Computed values

When Mo12PtSi3 in No. 47 is calculated with DFT (PBEsol), the N(E) within ~0.4 eV of EF is 0.518 states/eV per atom.

When BaGa3Mg in No. 119 is calculated with PET-OMAD-S (machine-learned potential), the GH is 27.01 GPa, the Hill-averaged Young's modulus is 66.81 GPa, the elastic stiffness coefficient c11 is 67.81 GPa, the elastic stiffness coefficient c12 is 29.38 GPa, the elastic stiffness coefficient c13 is 29.14 GPa and the elastic stiffness coefficient c33 is 69.77 GPa.

When the (110) surface plane of SnTaTi2 in No. 123 (4.8 Å film) is calculated with DFT (PBEsol), the surface formation energy is 1.80 J/m².

We ran HSE06 hybrid DFT on the (10-10) surface plane of CoZnZr in No. 189 (17.6 Å film) and found that its N(E) within ~0.2 eV of EF is 0.516 states/eV per atom.

When a neutral Sn vacancy in RhSn4 in C2/m (30-atom cell) is calculated with r2SCAN meta-GGA, the mean radial shift ⟨Δr⟩ of the defect's first neighbours (negative if inward) is 0.200 Å and the largest atomic shift in the host crystal is 0.502 Å.

We ran HISS on a Bi_Se center (next to 3 Hf) in HfSe2Te2Zr in No. 164 (1 in 16) and found that its N(E) within ~0.4 eV of EF is 0.115 states/eV per atom.

We ran r2SCAN meta-GGA on a neutral Va_O center (site 1 of 3) in BaBiBO4 (barium bismuth oxyborate) in No. 2 (28-atom cell) and found that its calculated width of the largest electronic gap close to EF is 1.790 eV and its calculated electronic gap between occupied and empty levels is 1.790 eV.

When a Cu_Pt center in GeIrPt in No. 216 (1 in 8) is calculated with DFT (PBEsol), the N(E) within ~0.4 eV of EF is 0.331 states/eV per atom.

When IrO4Rb4 in No. 12 is calculated with DFT (PBEsol), the min. optical phonon freq. at Γ (imag. as negative) is 73.56 cm-1.

We ran r2SCAN meta-GGA on Al substituting for W in Ba3W2O9 in R-3c (1 in 4) and found that its M_tot per cell is 3 Bohr magnetons and its maximum local spin moment is 0.653 Bohr magnetons.

We ran r2SCAN+SOC on the (111) surface of Hf3Si in Pm-3m (12.2 Å film) and found that its calculated band-gap energy is 0.00 eV.

When a neutral Ba vacancy in BaAu3Ga2 in P6/mmm (36-atom cell) is calculated with DFT (PBEsol), the N(E) within ~0.4 eV of EF is 0.416 states/eV per atom.

We ran r2SCAN meta-GGA on Ag5Sc6Sn in No. 71 and found that its enthalpy of formation is -0.37 eV per atom.

We ran r2SCAN meta-GGA on As7Ga2In5 in No. 1 and found that its cell parameter a is 4.225 Å, its b is 7.322 Å and its c is 12.70 Å.

We ran HSEsol on Y6AsSe5 in C2/m and found that its N(E) within ~0.4 eV of EF is 0.394 states/eV per atom.

When Pd substituting for Ni (site 1 of 2) in CrRhNi6 in P-6m2 (1 in 18) is calculated with DFT (PBEsol), the cell parameter a is 5.010 Å, the c is 4.098 Å, the average distance from the dopant site to its 12 nearest neighbors is 2.552 Å and the relative change in volume per atom is 1.863 %.